| crystal | case | theory | remark | closest P-W separation at the solute atom [Å] | closest P-Ta separation at the solute atom [Å] | closest P-Si separation at the solute atom [Å] | atoms-in-molecules (AIM) charge of the P solute atom [e] | V$_{Vor}$(P solute) [Å^3] |
|---|---|---|---|---|---|---|---|---|
| phosphorus on Si sites in the tetragonal WSi$_2$(110) / Ta-terminated WC-type TaN(0001) coincidence interface | minimum-energy site, areal solute density 1/0.71 nm⁻², commensurate 4:9 surface cells, θ = 0.2°, ε(TaN) = 3.1%, 2.3% | r²SCAN | an idealized interface, with no sites tried inside the TaN | 2.44 | 2.47 | 2.50 | -1.01 | 13.3 |